Simulation summary

We ran SevenNet-0 (machine-learned potential) on LiBiO3 (R-3c) and found that its volume is 12.7 Å³/atom.